{"formula": "polar o-phase (Pca21) HfO2 (001) film with 6 layers of metal ions and vacuum on both sides", "case": "polar c axis, 1 × 2 in-plane cell, 2 OH⁻/H⁺ pairs (OH⁻ added to the positive face, H⁺ to the negative face), Al_Hf and F_O co-doping at 1 and 1 per 52 Å² cell, dopants at the negative face in its outermost cation layer", "xc": "PBEsol on r2SCAN+rVV10 geometries", "remark": "the same calculation in r2SCAN+rVV10 missed its lab check; includes a rearrangement of a face with the dopants in the middle", "Al segregation energy ΔE_seg (mid-film reference, negative when energetically preferred) [eV per Al]": -1.119}